DFT results

Experiment gives BaS (Fm-3m) a band gap of 3.8 eV (rock salt, indirect). Calculations on rock-salt BaS (Fm-3m) with GW (G0W0@PBE) yield a calculated bandgap of 3.31 eV.